Simulation summary

amorphous InGaZnO₄ generated with a cooling rate of 3 K/ps, O atom (bonded to 1 In, 1 Ga and 2 Zn; 3.69 Å from the defect) at an O vacancy holding one H (charge +1; as H on metal; the missing O was bonded to 1 In, 1 Ga and 1 Zn; nearest metals In at 1.7 Å, Ga at 2.1 Å, Zn at 2.2 Å, Zn at 2.8 Å and Ga at 3.0 Å)
functional: r2SCAN
remark: not checked against measurements; a learned potential made the glass; without the cell's charged background, about 0.2 eV higher per unit of positive charge; with the core hole its sign may differ
initial-state O 1s binding energy relative to the average for oxygen in the defect-free film: 0.20 eV
initial-state O 1s core-level binding energy shift relative to the same atom in the defect-free structure: -0.13 eV

amorphous oxide with a metal composition of In:Ga:Zn = 2:1:1, O atom (bonded to 1 Ga and 2 Zn; 3.32 Å from the defect) at interstitial H (charge -1; as H on metal; nearest metals In at 1.8 Å, Ga at 2.4 Å, In at 2.6 Å, In at 3.2 Å and Zn at 3.4 Å)
functional: r2SCAN
remark: not checked against measurements; a learned potential made the glass; usually not the lowest form at this charge; includes a lasting rearrangement of the glass; without the cell's charged background, about 0.2 eV higher per unit of positive charge; with the core hole its sign may differ
initial-state O 1s binding energy relative to the average for oxygen in the defect-free film: -0.57 eV
initial-state O 1s core-level binding energy shift relative to the same atom in the defect-free structure: -0.04 eV